## GaN (0001) face bearing H₂O on one in four first-layer Ga atoms and OH on all the others, etch step *Ga + *OH + HCl(g) → *Ga-Cl + H2O(g) (HCl turning OH into H2O), 1.05 nm² surface cell
rev-vdW-DF2//r2SCAN+rVV10 results
remark: not checked against measurements; a better way to the gas may need less; a higher saddle may lie on the way; other bonds change too; the polar slab has an unscreened field; the saddle covers only a later part of the step; the saddle may be that of another motion; the surface is metastable, as it has a lower form
maximum energy climb along the path through desorption, from any state to a later one: 0.38 eV

## diffusion of subsurface H toward the Cu(111) surface, least tightly bound of 5 adsorbed H per cell (9.9 per nm²), returning to its most stable surface site from its most stable site up to 2.15 Å below, with the others kept on the surface
r2SCAN+rVV10 on rescaled rev-vdW-DF2 geometries results
remark: not checked against measurements; the saddle leads to a state with another adatom moved
overall activation energy (no ZPE): 0.23 eV

## α-cristobalite SiO₂(101) with a single-silanol density of 4.9 × 10^14 cm⁻², etch step (*NH)2(*O)SiF + HF(g) + HF(g) → (*NH)(*O)SiF2···*NH2 + HF(g) (HF adding across the Si-N back bond, with a second HF as the proton's relay; NH in place of two of the site's O neighbours), 1.63 nm² surface cell
HSE06-D3(BJ)//r2SCAN+rVV10 results
remark: r2SCAN+rVV10 missed its lab check on barriers; a better way to the gas may need less; a higher saddle may lie on the way; the saddle covers only a later part of the step
maximum energy climb along the path through desorption, from any state to a later one: 0.70 eV

## β-Si₃N₄(0001) terminated with 6.0 NH₂ and 6.0 NH groups per nm², reaction N-H* + Ta(NMe2)5 → N-Ta(NMe2)4* + HNMe2 (first ligand exchange), 1.50 nm² surface cell
HSE06-D3(BJ)//r2SCAN+rVV10 results
remark: r2SCAN+rVV10 missed its lab check on barriers; includes a rearrangement after desorption
overall barrier height, largest energy difference between any state and a later, higher one, counting desorption: 1.61 eV

## Pt(111) with 8.4 F/nm² on the terrace, etch step *PtF4 + *F → PtF5(g) (the Pt is an adatom, and takes F from the terrace), 1.07 nm² surface cell
r2SCAN+rVV10 results
remark: not checked against measurements; a higher saddle may lie on the way; its electronic state is in doubt; the open-shell product is less sure
maximum energy climb along the path through desorption, from any state to a later one: 3.46 eV

## outward H diffusion at stepped Mo(321), least tightly bound of 8 adsorbed H per cell (14.4 per nm²), returning to its most stable surface site from its most stable site up to 2.15 Å below, with the others kept on the surface
r2SCAN+rVV10 on rescaled rev-vdW-DF2 geometries results
remark: not checked against measurements
overall activation energy (no ZPE): 0.01 eV

## migration of the N atom deeper into TaSi₂ at its Si-terminated (101̄2) surface, 1.0 N atoms/nm², from the lowest-energy site within 2.15 Å below the surface to the lowest-energy site at a depth of 2.15–4.3 Å
RPBE on rescaled rev-vdW-DF2 geometries results
remark: not checked against measurements; the saddle leads to a state with a displaced host atom
overall activation energy (no ZPE): 1.25 eV

## inward diffusion of H at the Rh(111) surface, 1.8 H atoms/nm², from its most stable site on the surface to that up to 2.15 Å deep
rev-vdW-DF2 results
overall activation energy (no ZPE): 0.79 eV
ΔE_ZPE (transition state minus initial state): 0.02 eV
pre-exp. factor (300 °C): 8.4e+12 s⁻¹

## Si(001)-(2×1)-H surface, reaction Cl(g) + H* → HCl(g) (abstraction by a radical) at a surface Si atom, 2.36 nm² surface cell
HSE06-D3(BJ)//r2SCAN+rVV10 with a ωB97M-V cluster correction results
remark: r2SCAN+rVV10 missed its lab check on barriers; no saddle was found; the barrier from the intact adsorbed state is unknown; the path is probably at a poor site
overall barrier height, largest energy difference between any state and a later, higher one, counting desorption: 0.17 eV

## outward hopping of atomic hydrogen at Si-terminated tetragonal WSi₂(112), 8 H adatoms per cell (9.7 per nm²), the least tightly bound one going from its lowest-energy absorbed state 2.15–4.3 Å deep to the lowest-energy one up to 2.15 Å deep, the rest staying on the surface
r2SCAN+rVV10 on rescaled rev-vdW-DF2 geometries results
remark: not checked against measurements
overall activation energy (no ZPE): 0.03 eV

## inward diffusion of H at the Si-terminated tetragonal MoSi2(112) surface, 1.2 H atoms/nm², from its most stable site up to 2.15 Å deep to that 2.15 to 4.3 Å deep
RPBE on rescaled rev-vdW-DF2 geometries results
remark: not checked against measurements
overall activation energy (no ZPE): 0.29 eV

## Si(111) surface covered with adsorbed bromine, reaction H(g) + Br* → HBr(g) (abstraction by a radical) at a surface Si atom, 1.15 nm² surface cell
HSE06-D3(BJ)//r2SCAN+rVV10 with a CCSD(T) cluster correction results
remark: r2SCAN+rVV10 missed its lab check on barriers
overall barrier height, largest energy difference between any state and a later, higher one, counting desorption: 0.29 eV

## Br-terminated Ge(100)-(2×1) (one Br per dimer atom), etch step (*Ge)GeBr3 → *GeBr + GeBr2(g) (GeBr2 leaving; once the site has reacted with 2 Br2), 1.28 nm² surface cell
HSE06-D3(BJ)//r2SCAN+rVV10 results
remark: r2SCAN+rVV10 missed its lab check on barriers; includes the strain of a crowded layer; other bonds change too
overall activation barrier including desorption (largest uphill energy difference from any state to a later one): 0.55 eV

## diffusion of subsurface O toward the Ir(111) surface, least tightly bound of 6 adsorbed O per cell (10.3 per nm²), returning to its most stable surface site from its most stable site up to 2.15 Å below, with the others kept on the surface
RPBE on rescaled rev-vdW-DF2 geometries results
remark: not checked against measurements; the saddle leads to a state with a displaced host atom
overall activation energy (no ZPE): 0.19 eV

## outdiffusion of atomic hydrogen at the aluminum/rhodium-terminated RhAl(110) surface, θ_H = 1.3 nm⁻², IS: lowest subsurface minimum at depth ≤ 2.15 Å, FS: lowest on-surface minimum
rev-vdW-DF2 results
remark: not checked against measurements
overall activation energy (no ZPE): 0.04 eV
ΔE_ZPE (transition state minus initial state): -0.03 eV
pre-exp. factor (300 °C): 1e+13 s⁻¹

## fluorinated (0001)-oriented alpha-phase Al₂O₃, fluorine areal density 15.3×10¹⁴ cm⁻², ligand transfer F* + TiCl4 → Cl* + TiFCl3, which hands Cl to a top Al atom (originally bonded to 3 O and 3 F), 1.37 nm² surface cell
ωB97M-V//r2SCAN+rVV10 results
remark: r2SCAN+rVV10 missed its lab check on barriers; a surface atom is also pulled from its site; the product has a lower form
maximum energy climb along the path through desorption, from any state to a later one: 3.16 eV